Simulation summary

Formula, System, Method, Remark, Result
amorphous InGaZnO4, "reaction In-O + HCl → In-Cl + H-O of one molecule with one In-O bond, at one 2.12 Å bond picked for a low transition state, with the attacked In bonded to 6 O, and the leaving O to 1 Zn and 2 In at angles of 116° and 138° to the bond", r2SCAN+rVV10, this method missed its lab check on reaction energies; a learned potential made the glass; other bonds change too; the search is unsure in glasses with a metal; the molecule falls apart with no barrier, G(products) − G(reactants) at 25 °C with each gas at 1 bar 0.19 eV; G(products) − G(reactants) at 400 °C with each gas at 1 bar 0.79 eV; G(products) − G(reactants) at 900 °C with each gas at 1 bar 1.56 eV
amorphous GeSe, "reaction Ge-Se + HCl → Ge-Cl + H-Se of one molecule with one Ge-Se bond, at one 2.55 Å bond picked for a low transition state, with the attacked Ge bonded to 2 Se, and the leaving Se to 2 Ge at an angle of 107° to the bond", r2SCAN+rVV10, this method missed its lab check on reaction energies; a learned potential made the glass; the attacked bond doesn't fully break, G(products) − G(reactants) at 25 °C with each gas at 1 bar 0.53 eV; G(products) − G(reactants) at 400 °C with each gas at 1 bar 1.08 eV; G(products) − G(reactants) at 900 °C with each gas at 1 bar 1.78 eV
organosilicate glass (SiCOH) with 25% of its bridges as Si-CH₂-Si (Si₃₂C₁₆O₄₈H₃₂ model), "reaction Si-C + CH3OH → Si-OCH3 + H-C of one molecule with one Si-C bond, for one representative 1.88 Å Si–C bond, attacked Si coordinated by 2 O and 2 C, leaving C by 2 H and 2 Si, at 107°, 108° and 118° to the breaking bond", r2SCAN+rVV10, this method missed its lab check on reaction energies; the glass is a bond-switching model, G(products) − G(reactants) at 25 °C with each gas at 1 bar 0.09 eV; G(products) − G(reactants) at 400 °C with each gas at 1 bar 0.76 eV; G(products) − G(reactants) at 900 °C with each gas at 1 bar 1.62 eV
amorphous Nb2O5, "reaction Nb-O + NH3 → Nb-NH2 + H-O of one molecule with one Nb-O bond, at one 2 Å bond picked as typical, with the attacked Nb bonded to 6 O, and the leaving O to 2 Nb at an angle of 148° to the bond", r2SCAN+rVV10, this method missed its lab check on reaction energies; a learned potential made the glass; other bonds change too; the search is unsure in glasses with a metal; the attacked bond doesn't fully break, G(products) − G(reactants) at 25 °C with each gas at 1 bar 0.97 eV; G(products) − G(reactants) at 400 °C with each gas at 1 bar 1.64 eV; G(products) − G(reactants) at 900 °C with each gas at 1 bar 2.50 eV
non-crystalline GeS₂, "reaction S-S + CH3OH → S-OCH3 + H-S of one molecule with one S-S bond, at one 2.06 Å bond picked for a low product, with the attacked S bonded to 1 S and 1 Ge, and the leaving S to 1 S and 1 Ge at an angle of 95° to the bond", r2SCAN+rVV10, this method missed its lab check on reaction energies; a learned potential made the glass, G(products) − G(reactants) at 25 °C with each gas at 1 bar 0.94 eV; G(products) − G(reactants) at 400 °C with each gas at 1 bar 1.55 eV; G(products) − G(reactants) at 900 °C with each gas at 1 bar 2.31 eV
hydrogenated a-SiC containing 42 atom % H (Si₄₀C₄₄H₆₀ supercell), "reaction Si-C + CH3OH → Si-OCH3 + H-C of one molecule with one Si-C bond, single reactive Si–C bond (1.91 Å, chosen for low TS energy), attacked Si coordinated to 1 H and 3 C, leaving C coordinated to 1 H and 3 Si, making 101°, 103° and 131° with the bond", r2SCAN+rVV10, this method missed its lab check on reaction energies; the glass is a bond-switching model, G(products) − G(reactants) at 25 °C with each gas at 1 bar -0.68 eV; G(products) − G(reactants) at 400 °C with each gas at 1 bar 0.06 eV; G(products) − G(reactants) at 900 °C with each gas at 1 bar 1.00 eV
hydrogenated a-SiCN containing 21 atom % H (Si₄₆N₃₂C₂₆H₂₈ supercell), "reaction Si-H + HCl → Si-Cl + H2 of one molecule with one Si-H bond, one representative site, reacting bond 1.5 Å, attacked Si coordinated by H (1.50 Å) and 3 C (1.82, 1.84, 1.88 Å), leaving H by 1 Si", r2SCAN+rVV10, this method missed its lab check on reaction energies; the glass is a bond-switching model; this glass's gap and easiest reactions may be those of defects, "ΔGr (byproduct removed to the gas phase, T = 25 °C, pi = 1 bar for every gas) -0.69 eV; ΔGr (byproduct removed to the gas phase, T = 400 °C, pi = 1 bar for every gas) -0.60 eV; ΔGr (byproduct removed to the gas phase, T = 900 °C, pi = 1 bar for every gas) -0.50 eV"
non-crystalline As₂Se₃, "reaction As-Se + NH3 → As-NH2 + H-Se of one molecule with one As-Se bond, attack at the As of one AsSe3 unit, 2.42 Å bond taken as typical, leaving Se shared by 2 As with a bridging angle of 100°", r2SCAN+rVV10, this method missed its lab check on reaction energies; a learned potential made the glass, G(products) − G(reactants) at 25 °C with each gas at 1 bar 1.66 eV; G(products) − G(reactants) at 400 °C with each gas at 1 bar 2.23 eV; G(products) − G(reactants) at 900 °C with each gas at 1 bar 2.92 eV
fluorosilicate glass (SiOF) with 7% F (modelled as Si36F8O68), "reaction Si-F + H2S → Si-SH + HF of one molecule with one Si-F bond, at one 1.58 Å bond picked for a low transition state and for a low product, with the attacked Si bonded to 1 F and 3 O, and the leaving F to 1 Si", r2SCAN+rVV10, this method missed its lab check on reaction energies; the glass is a bond-switching model, "ΔGr (byproduct removed to the gas phase, T = 25 °C, pi = 1 bar for every gas) 0.86 eV; ΔGr (byproduct removed to the gas phase, T = 400 °C, pi = 1 bar for every gas) 0.87 eV; ΔGr (byproduct removed to the gas phase, T = 900 °C, pi = 1 bar for every gas) 0.87 eV"
non-crystalline HfSiO₄, "reaction Hf-O + HBr → Hf-Br + H-O of one molecule with one Hf-O bond, for one representative 2.17 Å Hf–O bond, attacked Hf coordinated by 6 O, leaving O by 3 Hf, at 104° and 121° to the breaking bond", r2SCAN+rVV10, this method missed its lab check on reaction energies; a learned potential made the glass; other bonds change too; the search is unsure in glasses with a metal; the molecule falls apart with no barrier, G(products) − G(reactants) at 25 °C with each gas at 1 bar 1.14 eV; G(products) − G(reactants) at 400 °C with each gas at 1 bar 1.75 eV; G(products) − G(reactants) at 900 °C with each gas at 1 bar 2.53 eV
non-crystalline SrTiO₃, "reaction Ti-O + HF → Ti-F + H-O of one molecule with one Ti-O bond, for one 1.8 Å bond taken as typical, with O (coordinated to 1 Ti and 3 Sr, at 109°, 114° and 124° to the bond) displaced from the attacked Ti (4-fold coordinated by O)", r2SCAN+rVV10, this method missed its lab check on reaction energies; a learned potential made the glass; other bonds change too; the search is unsure in glasses with a metal; the molecule falls apart with no barrier; the attacked bond doesn't fully break, G(products) − G(reactants) at 25 °C with each gas at 1 bar -0.41 eV; G(products) − G(reactants) at 400 °C with each gas at 1 bar 0.18 eV; G(products) − G(reactants) at 900 °C with each gas at 1 bar 0.94 eV
non-crystalline Hf₂Si₂O₅N₂, "reaction Si-N + HBr → Si-Br + H-N of one molecule with one Si-N bond, at one Si–N bond (1.78 Å) chosen for its low-lying transition state, where the attacked Si has 2 O and 2 N neighbors and the leaving N has 1 Si and 3 Hf, at 98°, 112° and 136° to the bond", r2SCAN+rVV10, this method missed its lab check on reaction energies; a learned potential made the glass; other bonds change too; the search is unsure in glasses with a metal, G(products) − G(reactants) at 25 °C with each gas at 1 bar 0.77 eV; G(products) − G(reactants) at 400 °C with each gas at 1 bar 1.38 eV; G(products) − G(reactants) at 900 °C with each gas at 1 bar 2.16 eV